According to r2SCAN+rVV10, K4La4S11SeTl8 (space group Pm, monoclinic) has an average volume per atom of 31.1 Å³ per atom.

According to r2SCAN, Cu2LiPd2 (space group I4/mmm, tetragonal) has a ρ of 9.01 g/cm^3, a ΔE vs. competing phases of 31 meV atom⁻¹, an energy of cohesion of 3.73 eV atom⁻¹ and a density of states at the Fermi energy of 0.26 per eV per atom.

At the Boltzmann equation in PET-MAD, on a structure that the potential relaxed and DFT didn't level, Cu2F6Mg (space group P2_1/c, monoclinic) (temperature: 300) shows a proportion of lattice thermal conductivity due to interband phonon tunnelling at 300 K (Boltzmann transport, machine-learned interatomic potential) of 21.53 %, a MLIP-BTE ratio of four-phonon to total scattering for heat-conducting modes at T = 300 K of 11.5 %, a MLIP-BTE mean free path Λ50 at 50% thermal conductivity accumulation at 300 K of 10.2 nm, an a-axis lattice thermal conductivity at 300 K (BTE, machine-learned potential) of 3.33 W/m·K, a lattice thermal conductivity along the b axis at 300 K from the Boltzmann transport equation with a machine-learning potential of 3.30 W/m·K and a c-axis lattice thermal conductivity at 300 K from the Boltzmann transport equation with a machine-learned potential of 2.95 W/m·K.

According to r2SCAN, O3RaSi (space group P6_3/mmc, hexagonal) has an average volume per atom of 13.7 Å³ per atom.

At the HSE06 level, CaCl2SSn (space group Imm2, orthorhombic) shows a computed band gap of 3.02 eV.

According to HSE06+D3, As2CsInZn (space group Cccm, orthorhombic) has a computed min. direct gap of 0.70 eV, a ρ of 5.77 g/cm^3 and a ΔE vs. competing phases of 6 meV atom⁻¹.

At the r2SCAN level, orthorhombic lanthanum gallate shows an energy liberated by reaction with solid H2O of 0.20 eV per molecule and a first-step gravimetric water uptake from ice, relative to the starting solid of 14.0 %.

According to r2SCAN+rVV10, LiGe3As3 (space group C2/m) has an average volume per atom of 25.2 Å³ per atom.